First-principles data

With r2SCAN+rVV10//rev-vdW-DF2, we obtain for solid W(C16H20)H2 (C16H20 has SMILES CC(C)(c1ccc[cH-]1)C(C)(C)c1ccc[cH-]1) (molecular crystal, space group C2/c, Z = 4 in the primitive cell, hypothetical structure based on the Mo analogue) (remark: the same calculation in rev-vdW-DF2 missed its lab check on differences between like compounds) a static sublimation energy (no vibrations) of 130.1 kJ/mol and a sublimation enthalpy at 298 K (estimated as the static energy minus 2RT) of 125.2 kJ/mol. Calculations on B at the Σ9 (114)[1-10] symmetric tilt grain boundary in bcc Mo (most stable site, one solute atom per 0.84 nm²) with r2SCAN yield a shortest B-Mo distance from the solute of 2.25 Å, a Bader charge of the B solute of -1.12 e and a Voronoi volume of the B solute of 10.6 Å³. Calculations on the reaction CH3* + H* → CH4(g) (recombinative desorption) at two bonded surface atoms (Si-CH3 and Si-H) on Si(110) surface with its remaining dangling bonds terminated by H (surface cell area 1.25 nm²) with HSE06-D3(BJ)//r2SCAN+rVV10 (remark: not checked against measurements) yield a reaction energy (to the separated products) of 1.93 eV, a reaction energy (to the adsorbed products, before desorption) of 1.73 eV and a desorption energy of the gaseous product of 0.20 eV. With HSE06, we obtain for a Fe atom occupying an Al lattice site (Fe_Al) in sapphire (Al₂O₃) (charge -1, spin 2, about C1 symmetry, nucleus: O with 3 Al at 1.80 to 1.91 Å and 1 Fe at 2.01 Å, 2.01 Å from the atom with the most spin) an isotropic ¹⁷O hyperfine coupling a of -9.32 MHz, an axial ¹⁷O hyperfine coupling b (A∥ = a + 2b) of -2.02 MHz, a quadrupole coupling eQVzz/h of ¹⁷O of 2.16 MHz, a field-gradient asymmetry η of 0.86, a net spin on the atom (in its Voronoi cell) of 0.046 electrons and a net s spin on the atom (in its PAW sphere) of 0.004 electrons. Calculations on the reaction [C6H4N3]* + HfCp(NMe2)3 → NMe2* + [C6H4N3]Hf(C5H5)(NMe2)2* (HfCp(NMe2)3 = (cyclopentadienyl)tris(dimethylamido)hafnium) at a full inhibitor layer of benzotriazole (bound by benzotriazole → C6H4N3* + ½ H2; 4.7 per nm²), less one molecule per cell, on clean Cu(111) (lateral cell area 1.48 nm², under 10 Pa of gas) with transition-state theory on optB88-vdW//r2SCAN+rVV10 (remark: not checked against measurements; a higher saddle may lie on the way; a surface atom is drawn up, over an unknown barrier; from a constrained structure, not a true saddle; with estimated vibrations) yield a log10 of the rate constant of the reaction from the adsorbed state in s⁻¹ (250 °C) of -8.2. Calculations on an O atom (bonded to 2 In and 1 Ga; 2.80 Å from the defect) at interstitial H (charge -1; as H on metal; nearest metals In at 1.9 Å, In at 2.1 Å, Ga at 3.1 Å, Zn at 3.3 Å and Zn at 3.5 Å) in InGaZnO₄ (amorphous, low density, 5.24 g/cm³) with r2SCAN (remark: not checked against measurements; a learned potential made the glass; usually not the lowest form at this charge; without the cell's charged background, about 0.2 eV higher per unit of positive charge; with the core hole its sign may differ) yield an initial-state O 1s binding-energy shift (relative to its element's mean in the defect-free film) of -0.01 eV and an initial-state O 1s binding-energy shift (relative to the same atom without the defect) of -0.47 eV. With r2SCAN, we obtain for LiNbO₃ (R3c) (LiNbO₃-type phase, biaxial tension in (10-10), εxx = εyy, σzz = 0, z normal to the plane) a biaxial modulus (at small strain) of 252 GPa. With LAK on r2SCAN geometries, we obtain for GaAs (F-43m) with C on 1.56% of the As sites (3.4×10²⁰ cm⁻³) (periodic array of neutral dopants, at the undoped r2SCAN lattice, no spin-orbit coupling) (remark: the same calculation in HSE06 missed its lab check) a calculated change in the band gap (undoped host with as many holes in jellium) of 0.000 eV, a rise of the absorption edge (undoped host with as many holes in jellium) of 0.281 eV, an optical effective mass (undoped host with as many holes in jellium) of 0.411 m_e and a unscreened plasma energy (undoped host with as many holes in jellium) of 1.07 eV. With r2SCAN-D4//ωB97X-D3(BJ), we obtain for the gas-phase dissociative ionization e⁻ + LaHEt2 → LaEt2⁺ + H + 2 e⁻ (remark: not checked against measurements) a thermochemical threshold energy at 0 K of 7.54 eV. With ωB97M-V//ωB97X-D3(BJ), we obtain for the gas-phase dipolar dissociation e⁻ + W(CO)₂(NO) → W(CO)(NO)⁻ + CO⁺ + e⁻ (remark: not checked against measurements; unsure, as CCSD(T) disagrees; spin-contaminated) a thermochemical threshold energy at 0 K of 14.26 eV. Calculations on hydroxylated α-quartz SiO₂(0001) with 9.7 geminal silanols per nm², after adsorption of 5.6 HF per nm² (surface unit cell of 1.44 nm²) with HSE06//r2SCAN+rVV10 yield a highest occupied level of the slab (relative to vacuum) of -9.00 eV and a lowest unoccupied level of the slab (relative to vacuum) of -1.59 eV. With rev-vdW-DF2, we obtain for BHOC(CH3)(CHC(CH3)(O)) adsorbed on Rh(211) (remark: a bond is so stretched that an adsorbate may be little more than its pieces; some starts fell apart, so it may be short-lived) a shortest bond from adsorbate B to surface Rh of 2.07 Å, a shortest bond from adsorbate H to surface Rh of 1.83 Å, a shortest bond from adsorbate C to surface Rh of 2.14 Å, a shortest bond from adsorbate O to surface Rh of 2.00 Å, a B-O bond length within the adsorbate of 1.39 Å and a longest O-C bond length within the adsorbate of 1.48 Å. With RPBE, we obtain for a single W adatom on uncoated RuO₂(110) (surface reactions not excluded) (remark: the same calculation in r2SCAN+rVV10 missed its lab check; it reacts with the surface, and a lower structure may well be missing; the slab's magnetism may be an artefact) a binding energy against the free atom (positive if bound) of 8.63 eV. With HSE06 on r2SCAN geometries, we obtain for an O atom (bonded to 3 In; 2.72 Å from the defect) at an O vacancy (charge +2; the missing O was bonded to 3 In and 1 Zn; nearest metals Zn at 2.5 Å, In at 2.6 Å, In at 2.7 Å, In at 2.7 Å and In at 3.0 Å) in In-Zn-O in the amorphous phase (In:Zn at. ratio 5:1) (remark: such values missed their lab check; a learned potential made the glass) a quadrupole coupling C_Q of ¹⁷O of 4.59 MHz. With transition-state theory on r2SCAN-D4//PBE0-D3(BJ), we obtain for the gas-phase reaction TaCl5 + H2O → TaCl4(OH) + HCl (remark: not checked against measurements; the barrier from the reactants' complex may be much higher) a log10 of the rate per molecule in s⁻¹ under 100 Pa of the co-reactant (200 °C) of 3.1, a log10 of the rate per molecule in s⁻¹ under 100 Pa of the co-reactant (300 °C) of 3.1 and a log10 of the rate per molecule in s⁻¹ under 100 Pa of the co-reactant (400 °C) of 3.1. Calculations on CsCl-type IrAl(110) + 4.0 Cl/nm² (random deposition, annealed) (mean over 2 configurations, 101 Å² surface unit cell) with r2SCAN (remark: not checked against measurements; a wider cell would probably scatter more) yield a fraction of reflected electrons that keep their in-plane wavevector of 0.82 and a fraction of electrons reflected into another band of 0.11.